First-principles data

With DFT-r2SCAN, we obtain for an O atom (bonded to 4 In; 3.02 Å from the defect) at interstitial H (charge +1; as a hydroxyl; nearest metals In at 2.4 Å, In at 2.6 Å, In at 2.7 Å, In at 2.9 Å and In at 3.0 Å) in amorphous In2O3 (remark: such values missed their lab check; a learned potential made the glass) a ¹⁷O quadrupolar coupling constant C_Q of 2.02 MHz and a η (EFG) of 0.81.

With HSE06-D3(BJ)//r2SCAN+rVV10, we obtain for the etch step F2(g) → 2 F (each on 1 Si) (F2 breaking its F-F bond) on bare β-Si3N4(0001) (1.50 nm² cell) (remark: not checked against measurements; the surface is metastable, as it has a lower form) a reaction energy from separated reactants to product of -8.56 eV.

With r2SCAN+rVV10, we obtain for a bilayer of α-In2Se3-type In2S3 (fourfold side down) on α-In2Se3-type In2S3 (fourfold side up) midway between AcBbA BcCaB and AcBbA CaAbC stacking (biaxial strain of -2%, stacking sequence read from the bottom up, capital letters denote anions) (remark: not checked against measurements; a layer's own planes slip at some shifts, so it may keep its form only by symmetry) a ΔE_stack vs. AcBbA BcCaB of 17.11 meV per unit cell and a vertical separation between the closest atomic planes of neighboring layers of 3.185 Å.

Calculations on the gas-phase dissociative ionization e⁻ + La(SMe)3 → La(SMe)2 + SMe⁺ (rearranged) + 2 e⁻ with PBE0-D3(BJ)//ωB97X-D3(BJ) (remark: not checked against measurements) yield a thermodynamic threshold energy at 0 K of 11.80 eV.

Calculations on interstitial He (He_i) diffusion in VSi2 in P6_222 with PBEsol on rescaled r2SCAN geometries (remark: not checked against measurements; reaching this path from the most stable site may cost more) yield an activation energy for migration along [001] neglecting zero-point energy of 0.13 eV and an energy barrier for [001] diffusion with zero-point vibrational energy from r2SCAN of 0.10 eV.

With ωB97M(2) with measured sublimation enthalpies, we obtain for the W(CO)6/NH3 process for W, W(CO)6(g) + 6 NH3(g) → W(s) + 6 HCN(g) + 6 H2O(g) (remark: the same calculation in ωB97M-V missed its lab check) a ΔH_rxn(298 K) of 6.58 eV.

Calculations on an O atom (neighbours Ga at 1.86 Å (which has 4 O), Ga at 1.87 Å (4 O), In at 2.17 Å (5 O); 2.55 Å from the defect) at an O vacancy (charge +2; the missing O was bonded to 3 In and 1 Ga; nearest metals In at 2.0 Å, In at 2.2 Å, Ga at 2.4 Å, In at 2.8 Å and Zn at 3.6 Å) in low-density amorphous InGaZnO4 (4.75 g/cm³) with r2SCAN with half a core hole (remark: such values missed their lab check; a learned potential made the glass; includes a lasting rearrangement of the glass) yield a change in oxygen K-edge X-ray absorption onset energy from that of the same atom without the defect of -0.65 eV and a defect-induced shift of the same atom's O K-edge absorption centroid of -0.76 eV.

With optB88-vdW//rev-vdW-DF2, we obtain for the reaction Rh(MeCp)(chd)* → Rh(cyclo[C(CH2)CHCHCHCH])(chd)* + H* on Rh(211) precovered with 11.2 H per nm² (1.78 nm² cell, chd: 1,3-cyclohexadiene) (remark: the same calculation in rev-vdW-DF2 missed its lab check on clean surfaces' barriers; an adsorbate's ring lies on the surface, and has nearly left its metal; the saddle has no imaginary mode on a rigid slab) a forward activation barrier from the adsorbed reactant of 0.78 eV.

Calculations on an In atom (bonded to 6 O; 3.75 Å from the defect) at interstitial H (charge +1; as a hydroxyl; nearest metals Zn at 2.5 Å, Zn at 2.5 Å, In at 2.7 Å, In at 2.7 Å and In at 2.8 Å) in a-In-Zn-O (cation ratio In:Zn = 5:1) with DFT-r2SCAN (remark: not checked against measurements; a learned potential made the glass; without the cell's charged background, about 0.2 eV higher per unit of positive charge; with the core hole its sign may differ) yield a ΔEB(In 1s, initial state) with respect to the pristine-film In average of -0.42 eV and an In 1s BE shift (initial state only, same atom, defective minus pristine) of -0.03 eV.

With binary-encounter-Bethe (BEB) theory on G0W0 levels//ωB97X-D3(BJ), we obtain for gaseous SnF(OH)2 (name: fluorodihydroxotin) (remark: not checked against measurements) a Maxwellian-averaged ionization rate coefficient at an electron temperature of 2 eV of 1.2e-16 m³/s, a Maxwellian-averaged ionization rate coefficient at an electron temperature of 3 eV of 1.2e-15 m³/s, a Maxwellian-averaged ionization rate coefficient at an electron temperature of 5 eV of 9e-15 m³/s and a Maxwellian-averaged ionization rate coefficient at an electron temperature of 10 eV of 5.2e-14 m³/s.

Calculations on a Li–Zn defect pair (Li_i–Zn_Ga) in β-Ga2O3 in C2/m (charge +2, spin 1, on the Ga site with 4 O at a mean 1.84 Å, about Cs symmetry, nucleus: O with 3 Ga at 1.86 to 1.99 Å, 2.43 Å from the atom with the most spin, mean of 2 alike) with PBEsol on HSE06 geometries yield an isotropic hyperfine interaction with the oxygen-17 nucleus of -16.2 MHz, a uniaxial hyperfine constant b of the oxygen-17 nucleus (A∥ = a + 2b) of -18.4 MHz, an eQV_zz/h at the ¹⁷O nucleus of 1.58 MHz and a Voronoi atomic spin population ρ of 0.228 electrons.

Calculations on the second intermediate in the aqueous cleavage of the Si-N bond of Si(NH2)2(OH)-NH2 (a cluster model of silicon nitride) by HF with H3PO4 (3 further explicit waters, etchant at 1 mol/L, its parts already together, associative path; at this point: adduct) with B3LYP-D4/C-PCM yield a Si–N_LG distance (LG: leaving group) of 1.985 Å, a Si–F bond distance (new bond) of 1.708 Å and an angle between the newly formed bond and the leaving-group bond of 178 °.